Computed values

DFT (PBE) run on Mo1 N2 Nb1 (Pmma) finished: volume = 10.5 Å³/atom
SevenNet-0 (machine-learned potential) run on RuMo4 (I4/mmm), at 1.5 GPa (remark: doubtful: it relaxed to a cell whose proportions differ from the given one's by over 8%) finished: volume = 15.6 Å³/atom